* LaPd2Ge2 (I4/mmm): PET-OMat-S (machine-learned potential) cell volume per atom 19.9 A^3/atom
* Cd2SeTe (P3m1): PBE cell volume per atom 32.7 A^3/atom